Computed values

DFT (PBEsol) gives ordered K$_{0.75}$Rb$_{0.25}$TaO$_3$ (C2) (remark: doubtful) a harmonic average of the effective mass of holes over crystal directions of 5.573 m_e.
rSCAN predicts that a sheet of orthorhombic GeS (Pnma) (2 layers) (remark: doubtful) has a harmonic average of the effective mass of holes over crystal directions of 1.328 m_e.
PW91 predicts that BaSrZrTiO6 (F-43m) (remark: doubtful) has a harmonic average of the effective mass of holes over crystal directions of 1.220 m_e.
DFT (PBEsol) gives ordered ScTa$_{0.5}$Nb$_{0.5}$O$_4$ (Cm) (remark: doubtful) a harmonic average of the effective mass of holes over crystal directions of 6.512 m_e.
optB86b-vdW gives LaOI (P4/nmm) a harmonic average of the effective mass of holes over crystal directions of 0.650 m_e.
PBE+D3(BJ) predicts that InGaAl4B2P8 (Pm) has a harmonic average of the effective mass of holes over crystal directions of 0.296 m_e.
DFT (PBE) gives a 2D slab of 2H-WSSe (P6$_3$mc) (3-layer stack) (remark: doubtful: the gap is so narrow that the bands may be inverted) a harmonic average of the effective mass of holes over crystal directions of 0.992 m_e.
DFT (LDA) gives Ag$_4$GeCS$_6$ (Cm) (remark: doubtful) a harmonic average of the effective mass of holes over crystal directions of 0.655 m_e.
PBE+D3(BJ) predicts that HfSSe (P3m1) has a harmonic average of the effective mass of holes over crystal directions of 0.290 m_e.
r2SCAN+D3(BJ) predicts that a 2D slab of ordered MoS$_{1.5}$Se$_{0.5}$ (Pm) (2-layer stack) has a harmonic average of the effective mass of holes over crystal directions of 1.188 m_e.
PBE+D3(BJ) gives Mo3S5Se (Cm) a harmonic average of the effective mass of holes over crystal directions of 0.719 m_e.
PBE+D3(BJ) gives a 2D slab of 1T-hafnium disulfide (1 ML) a harmonic average of the effective mass of holes over crystal directions of 0.254 m_e.